Computed values

* orthorhombic YbPdGa2 (No. 63): r2SCAN electric field gradient Vzz at Pd -5.70 ×10²¹ V/m², asymmetry parameter of the electric field gradient at Pd 0.58, magnitude of the Pd quadrupole coupling constant 91.0 MHz, frequency of the uppermost Pd NQR line 25.8 MHz, electric field gradient Vzz at Ga 4.35 ×10²¹ V/m², asymmetry parameter of the electric field gradient at Ga 0.44
* Zr3Ni (Cmcm): r2SCAN electric field gradient Vzz at Ni 5.91 ×10²¹ V/m², asymmetry parameter of the electric field gradient at Ni 0.10, magnitude of the Ni quadrupole coupling constant 23.2 MHz, frequency of the uppermost Ni NQR line 11.6 MHz
* HfZrNi2Pd2In2 (P-4m2): r2SCAN electric field gradient Vzz at Pd -0.25 ×10²¹ V/m², asymmetry parameter of the electric field gradient at Pd 0.78, magnitude of the Pd quadrupole coupling constant 3.96 MHz, frequency of the uppermost Pd NQR line 1.09 MHz
* monoclinic CuTiTe2 (No. 11): r2SCAN electric field gradient Vzz at Cu 1.56 ×10²¹ V/m², asymmetry parameter of the electric field gradient at Cu 0.39, magnitude of the Cu quadrupole coupling constant 8.29 MHz, frequency of the uppermost Cu NQR line 4.25 MHz, electric field gradient Vzz at Ti -3.03 ×10²¹ V/m², asymmetry parameter of the electric field gradient at Ti 0.35
* hexagonal Ti4C2BiS (No. 187): r2SCAN electric field gradient Vzz at S 1.63 ×10²¹ V/m², asymmetry parameter of the electric field gradient at S 0.00, magnitude of the S quadrupole coupling constant 2.73 MHz, frequency of the uppermost S NQR line 1.37 MHz
* Hf6SnC (R-3): r2SCAN electric field gradient Vzz at Hf -24.5 ×10²¹ V/m², asymmetry parameter of the electric field gradient at Hf 0.76, magnitude of the Hf quadrupole coupling constant 2000 MHz, frequency of the uppermost Hf NQR line 402 MHz, electric field gradient Vzz at Sn 5.48 ×10²¹ V/m², asymmetry parameter of the electric field gradient at Sn 0.00
* orthorhombic In3GeO6 (No. 36): r2SCAN electric field gradient Vzz at Ge 5.95 ×10²¹ V/m², asymmetry parameter of the electric field gradient at Ge 0.34, magnitude of the Ge quadrupole coupling constant 28.2 MHz, frequency of the uppermost Ge NQR line 4.65 MHz
* BaAg4In4 (P42/nmc): r2SCAN electric field gradient Vzz at Ba -1.84 ×10²¹ V/m², asymmetry parameter of the electric field gradient at Ba 0.00, magnitude of the Ba quadrupole coupling constant 10.5 MHz, frequency of the uppermost Ba NQR line 5.26 MHz, electric field gradient Vzz at Ag -3.90 ×10²¹ V/m², asymmetry parameter of the electric field gradient at Ag 0.31
* tetragonal MnNi9Zn2 (No. 123): r2SCAN electric field gradient Vzz at Mn -0.25 ×10²¹ V/m², asymmetry parameter of the electric field gradient at Mn 0.00, magnitude of the Mn quadrupole coupling constant 2.02 MHz, frequency of the uppermost Mn NQR line 0.605 MHz, electric field gradient Vzz at Zn 0.15 ×10²¹ V/m², asymmetry parameter of the electric field gradient at Zn 0.00
* hexagonal LaCuP (No. 187): r2SCAN electric field gradient Vzz at La -1.20 ×10²¹ V/m², asymmetry parameter of the electric field gradient at La 0.00, magnitude of the La quadrupole coupling constant 5.97 MHz, frequency of the uppermost La NQR line 1.28 MHz, electric field gradient Vzz at Cu 5.43 ×10²¹ V/m², asymmetry parameter of the electric field gradient at Cu 0.00
* monoclinic Ca3Al2Ge4 (No. 12): r2SCAN electric field gradient Vzz at Al 1.51 ×10²¹ V/m², asymmetry parameter of the electric field gradient at Al 0.62, magnitude of the Al quadrupole coupling constant 5.35 MHz, frequency of the uppermost Al NQR line 1.51 MHz
* rhombohedral CaFe2O(BO3)2 (No. 155): r2SCAN+U electric field gradient Vzz at B 2.64 ×10²¹ V/m², asymmetry parameter of the electric field gradient at B 0.00, magnitude of the B quadrupole coupling constant 2.60 MHz, frequency of the uppermost B NQR line 1.30 MHz